DFT results

Task: estimate the r2SCAN result for a (111) slab of Cu (slab thickness = 16.8 Å).
Answer: DOS within ~0.2 eV of EF 0.304 states/eV per atom

Q: What does PBEsol give for a (111) slab of YB6 in Pm-3m (slab thickness = 9.3 Å)?
A: The DOS within ~0.2 eV of EF is 0.078 states/eV per atom.

Q: What does PBEsol give for a (100) slab of BaCu2PAs in I4mm (slab thickness = 8.2 Å) (remark: doubtful)?
A: The DOS within ~0.2 eV of EF is 0.448 states/eV per atom.

Task: estimate the PBEsol result for a (001) slab of B1 HfC (slab thickness = 6.9 Å).
Answer: DOS within ~0.2 eV of EF 0.169 states/eV per atom

Task: estimate the PBE result for a (11-20) slab of NiCuIn in P3m1 (slab thickness = 4.3 Å).
Answer: DOS within ~0.2 eV of EF 0.793 states/eV per atom

Task: estimate the PBEsol result for a (10-10) slab of hcp La (slab thickness = 6.3 Å).
Answer: DOS within ~0.2 eV of EF 2.021 states/eV per atom

Task: estimate the LDA+SOC result for a (001) slab of In in Im-3m (slab thickness = 9.3 Å) (remark: doubtful: the k-mesh, or the interpolation on it, may be too coarse).
Answer: DOS within ~0.2 eV of EF 0.475 states/eV per atom

Q: What does r2SCAN give for a (010) slab of Cu3Al in P2_1/m (slab thickness = 4.0 Å) (remark: doubtful)?
A: The DOS within ~0.2 eV of EF is 0.358 states/eV per atom.

Q: What does PBE give for a (11-20) slab of Nb2CN in P3m1 (slab thickness = 4.9 Å)?
A: The DOS within ~0.2 eV of EF is 0.347 states/eV per atom.

Task: estimate the PBEsol result for a (001) slab of B20 MnSi (slab thickness = 8.9 Å).
Answer: DOS within ~0.2 eV of EF 0.568 states/eV per atom, spin polarisation in the vicinity of the Fermi level -37.92 % and highest spin moment of any atom 2.708 Bohr magnetons

Task: estimate the PBE result for the (11-20) surface of NiCu3 in R-3m (5.0 Å film).
Answer: DOS within ~0.2 eV of EF 0.721 states/eV per atom, spin polarisation in the vicinity of the Fermi level -39.35 % and highest spin moment of any atom 0.491 Bohr magnetons

Q: What does LDA give for a (110) slab of PtAgCu2 in Pmm2 (slab thickness = 6.6 Å) (remark: doubtful)?
A: The DOS within ~0.2 eV of EF is 0.373 states/eV per atom.

Task: estimate the LDA result for Ni2TlS2 in I4/mmm.
Answer: DOS within ~0.2 eV of EF 0.861 states/eV per atom

Task: estimate the BLYP result for a (010) slab of FeNiB2 in Pmn2_1 (slab thickness = 5.1 Å).
Answer: DOS within ~0.2 eV of EF 1.048 states/eV per atom

Q: What does PW91 give for a (110)-cut slab of CuInAl (around 9 angstroms thick, outermost indium swapped out for magnesium) (remark: doubtful)?
A: The DOS within ~0.2 eV of EF is 0.360 states/eV per atom.

Q: What does PBEsol give for Ti2MoSi6 in C222?
A: The DOS within ~0.2 eV of EF is 0.291 states/eV per atom.

Q: What does PW91 give for a (001)-cut slab of TiMo (slab thickness ca. 10 Å, Miller indices {211} in the underlying cubic lattice, Hf substitution at the outermost Ti positions)?
A: The DOS within ~0.2 eV of EF is 1.182 states/eV per atom.

Task: estimate the r2SCAN result for a (110)-cut slab of RuAl (≈8-Å-thick layer).
Answer: DOS within ~0.2 eV of EF 0.823 states/eV per atom

Q: What does r2SCAN give for a (100) slab of WGeSi in C2/m (slab thickness = 4.0 Å)?
A: The DOS within ~0.2 eV of EF is 0.894 states/eV per atom.

Task: estimate the PBEsol result for a (110) slab of LaIrP in I4_1md (slab thickness = 4.4 Å).
Answer: DOS within ~0.2 eV of EF 0.570 states/eV per atom

Q: What does vdW-DF-cx give for a (001)-cut slab of Cu2Sb (≈12-Å-thick layer)?
A: The DOS within ~0.2 eV of EF is 0.388 states/eV per atom.

Q: What does PBE give for a (110) slab of rock-salt TaC in Fm-3m (slab thickness = 11.1 Å)?
A: The DOS within ~0.2 eV of EF is 0.378 states/eV per atom.

Q: What does PW91 give for the (100) surface of LaCuSbO in P4/nmm (4.1 Å film)?
A: The DOS within ~0.2 eV of EF is 0.655 states/eV per atom.

Q: What does PBEsol give for the (010) surface of PdNiGe2 in Pmn21 (16.7 Å film)?
A: The DOS within ~0.2 eV of EF is 0.413 states/eV per atom.

Q: What does PBEsol give for a (100) slab of NiAl5 in C2/m (slab thickness = 6.7 Å)?
A: The DOS within ~0.2 eV of EF is 0.481 states/eV per atom.

Task: estimate the LDA result for TiAl2 in Cmmm.
Answer: DOS within ~0.2 eV of EF 0.423 states/eV per atom

Task: estimate the rev-vdW-DF2 result for a (110)-cut slab of Ra (≈11-Å-thick layer).
Answer: DOS within ~0.2 eV of EF 1.014 states/eV per atom

Q: What does PBEsol give for a (001) slab of AuCuSn2 in Pnnm (slab thickness = 4.4 Å)?
A: The DOS within ~0.2 eV of EF is 0.570 states/eV per atom.

Q: What does RPBE give for the (100) surface of WMoSi4 in C2/m (4.1 Å film)?
A: The DOS within ~0.2 eV of EF is 0.763 states/eV per atom.

Task: estimate the vdW-DF2 result for a nanosheet of TaS2 in R-3m (5L).
Answer: DOS within ~0.2 eV of EF 0.656 states/eV per atom

Task: estimate the PBE result for a (100) slab of NbWSi4 in C2/m (slab thickness = 8.0 Å).
Answer: DOS within ~0.2 eV of EF 0.597 states/eV per atom

Q: What does revPBE give for a (110) slab of W2MoSi6 in C2/m (slab thickness = 8.5 Å)?
A: The DOS within ~0.2 eV of EF is 0.377 states/eV per atom.